Calculated properties

- the gas-phase ion-pair formation e⁻ + Se(NH2)(OiPr) → Se(NH2)⁻ + OiPr⁺ (rearranged) + e⁻: PBE0-D3(BJ)//ωB97X-D3(BJ) (remark: not checked against measurements) 0 K thermochemical threshold energy 6.56 eV
- gas-phase ion-pair formation e⁻ + P(NMe2)2 → P(NMe2)⁺ + NMe2⁻ + e⁻: r2SCAN-D4//ωB97X-D3(BJ) (remark: not checked against measurements) 0 K thermochemical threshold energy 9.05 eV
- gas-phase dissociative ionization e⁻ + HfCpF → HfCp⁺ + F + 2 e⁻: r2SCAN-D4//ωB97X-D3(BJ) (remark: not checked against measurements; a ground state's spin is unsure) 0 K thermochemical threshold energy 12.92 eV
- gas-phase ion-pair formation e⁻ + NEtMe → MeN=CH2⁺ + CH3⁻ + e⁻, parent molecule: ethylmethylaminyl radical: PBE0-D3(BJ)//ωB97X-D3(BJ) (remark: not checked against measurements) 0 K thermochemical threshold energy 10.08 eV
- gas-phase dissociative electron attachment e⁻ + HfCpF2 → HfF2⁻ + Cp: r2SCAN-D4//ωB97X-D3(BJ) (remark: not checked against measurements) 0 K thermochemical threshold energy 3.57 eV
- gas-phase dissociative electron attachment e⁻ + iPr-amd → CH3CNCH(CH3)2⁻ + NiPr, parent molecule: the neutral radical of the N,N'-diisopropylacetamidinato ligand: B2GP-PLYP-D3(BJ)//ωB97X-D3(BJ) (remark: not checked against measurements) 0 K thermochemical threshold energy 2.73 eV
- the gas-phase dissociative ionization e⁻ + SiCl2(NHtBu) → SiCl2 + NHtBu⁺ (rearranged) + 2 e⁻: ωB97M-V//ωB97X-D3(BJ) (remark: not checked against measurements) 0 K thermochemical threshold energy 7.32 eV
- CHClCCl + Cl⁺ + 2e⁻ channel in the electron ionization of gas-phase C₂HCl₃, parent molecule: trichloroethylene: CCSD(T)//ωB97X-D3(BJ) 0 K thermochemical threshold energy 16.68 eV
- gas-phase dissociative ionization e⁻ + SiHMe2 → SiMe2 + H⁺ + 2 e⁻: PBE0-D3(BJ)//ωB97X-D3(BJ) (remark: not checked against measurements) 0 K thermochemical threshold energy 16.53 eV
- gas-phase ion-pair formation e⁻ + Fe(OH)(Me-amd) → Fe(Me-amd)⁺ + OH⁻ + e⁻, Me-amd: N,N'-dimethylacetamidinato: r2SCAN-D4//ωB97X-D3(BJ) (remark: not checked against measurements) 0 K thermochemical threshold energy 8.88 eV
- gas-phase dissociative electron attachment e⁻ + AlCl2(OEt) → AlCl(OEt) + Cl⁻: r2SCAN-D4//ωB97X-D3(BJ) (remark: not checked against measurements) 0 K thermochemical threshold energy 1.38 eV
- gas-phase dissociative ionization e⁻ + Rh(iPr-amd) → Rh⁺ + iPr-amd + 2 e⁻, iPr-amd: N,N'-diisopropylacetamidinato: ωB97M-V//ωB97X-D3(BJ) (remark: not checked against measurements; a ground state's spin is unsure; spin-contaminated; an atom's spin-orbit lowering may be too small) 0 K thermochemical threshold energy 10.26 eV
- gas-phase dissociative ionization e⁻ + SnMe3Et → SnMe3 + C2H5⁺ + 2 e⁻: PBE0-D3(BJ)//ωB97X-D3(BJ) (remark: not checked against measurements) 0 K thermochemical threshold energy 10.84 eV
- gas-phase dissociative ionization e⁻ + Ni(CO)3(PMe3) → Ni(CO)3 + PMe3⁺ + 2 e⁻: r2SCAN-D4//ωB97X-D3(BJ) (remark: not checked against measurements) 0 K thermochemical threshold energy 9.17 eV
- Fe(C₂H₄)(CO)₂⁺ + CO + 2e⁻ channel in electron ionization of gas-phase Fe(C₂H₄)(CO)₃: B2GP-PLYP-D3(BJ)//ωB97X-D3(BJ) (remark: not checked against measurements; a ground state's spin is unsure; spin-contaminated) 0 K thermochemical threshold energy 7.84 eV
- the gas-phase dissociative ionization e⁻ + SiCl(NHMe) → SiCl⁺ + NHMe + 2 e⁻: CCSD(T)//ωB97X-D3(BJ) (remark: not checked against measurements) 0 K thermochemical threshold energy 11.61 eV
- gas-phase DEA reaction CH₃CF₂CH₃ + e⁻ → CH₃CFCH₃ + F⁻, parent molecule: 2,2-difluoropropane: ωB97M-V//ωB97X-D3(BJ) (remark: not checked against measurements) 0 K thermochemical threshold energy 1.90 eV
- ZnH + F⁺ + 2e⁻ channel in the electron ionization of gas-phase ZnHF: ωB97M-V//ωB97X-D3(BJ) (remark: not checked against measurements) 0 K thermochemical threshold energy 22.91 eV
- gas-phase dissociative ionization e⁻ + Mo(SiMe3)F5 → MoF5 + SiMe3⁺ + 2 e⁻: PBE0-D3(BJ)//ωB97X-D3(BJ) (remark: not checked against measurements; the neutral has a lower form) 0 K thermochemical threshold energy 7.64 eV
- gas-phase dissociative ionization e⁻ + Mg(allyl)2 → Mg(allyl)⁺ + allyl + 2 e⁻: ωB97M-V//ωB97X-D3(BJ) (remark: not checked against measurements) 0 K thermochemical threshold energy 8.82 eV
- dissociative attachment of a free electron to PtI₄ (gas phase, products PtI₃⁻ and I): r2SCAN-D4//ωB97X-D3(BJ) (remark: not checked against measurements) 0 K thermochemical threshold energy -2.18 eV
- gas-phase dissociative ionization e⁻ + GaMe2(NC4H8) → GaMe(NC4H8) + CH3⁺ + 2 e⁻, ligand: pyrrolidino: PBE0-D3(BJ)//ωB97X-D3(BJ) (remark: not checked against measurements) 0 K thermochemical threshold energy 13.17 eV
- gas-phase dissociative electron attachment e⁻ + ZnEt(OSiH3) → ZnEt⁻ + SiH3O: r2SCAN-D4//ωB97X-D3(BJ) (remark: not checked against measurements) 0 K thermochemical threshold energy 3.75 eV
- gas-phase dissociative electron attachment e⁻ + c-C3F6O → C2F3O⁻ (SMILES F[C]1OC1(F)F) + CF3, parent molecule: hexafluoropropylene oxide: ωB97M-V//ωB97X-D3(BJ) (remark: not checked against measurements) 0 K thermochemical threshold energy 1.84 eV
- gas-phase dissociative ionization e⁻ + InH2(NMe3) → InH(NMe3)⁺ + H + 2 e⁻: PBE0-D3(BJ)//ωB97X-D3(BJ) (remark: not checked against measurements) 0 K thermochemical threshold energy 8.24 eV
- electron-induced dipolar dissociation of gaseous CFClBrI into I⁻ and CFClBr⁺: ωB97M-V//ωB97X-D3(BJ) (remark: not checked against measurements) 0 K thermochemical threshold energy 6.90 eV
- the gas-phase ion-pair formation e⁻ + Co(acac)2 → Co(acac)⁺ + acac⁻ + e⁻, acac: acetylacetonato: ωB97M-V//ωB97X-D3(BJ) (remark: not checked against measurements) 0 K thermochemical threshold energy 8.42 eV
- Mo(NH₂) + O⁺ + 2e⁻ channel in the electron ionization of gas-phase MoO(NH₂): PBE0-D3(BJ)//ωB97X-D3(BJ) (remark: not checked against measurements; a structure keeps a stray imaginary mode) 0 K thermochemical threshold energy 20.15 eV
- process TeH(g) + e⁻ → Te⁺(g) + H(g) + 2e⁻: ωB97M-V//ωB97X-D3(BJ) (remark: not checked against measurements) 0 K thermochemical threshold energy 11.73 eV
- the gas-phase ion-pair formation e⁻ + Sn(SH) → Sn⁺ + SH⁻ + e⁻: B2GP-PLYP-D3(BJ)//ωB97X-D3(BJ) (remark: not checked against measurements) 0 K thermochemical threshold energy 7.88 eV
- dissociative attachment of a free electron to TaF₃(NH₂) (gas phase, products TaF₂(NH₂)⁻ and F): r2SCAN-D4//ωB97X-D3(BJ) (remark: not checked against measurements) 0 K thermochemical threshold energy 5.42 eV
- gas-phase dissociative ionization e⁻ + MoCl3(PMe3)2 → MoCl2(PMe3)2⁺ + Cl + 2 e⁻: PBE0-D3(BJ)//ωB97X-D3(BJ) (remark: not checked against measurements; a ground state's spin is unsure) 0 K thermochemical threshold energy 9.47 eV